First-principles data

formula & space group & case & method & remark & (+2/+1) thermodynamic transition level above the valence band edge [eV] & (+2/+1) thermodynamic transition level below the conduction band edge [eV] \\
\hline
cubic Y2O3 & Ia-3 & vanadium (V, which isn't a vacancy) on Y's site, on the Y site with 6 O neighbours at a mean 2.28 Å, net spin 0 μB at charge +2 and 1 μB at charge +1 & r²SCAN & this method missed its lab check & 1.61 & 3.06 \\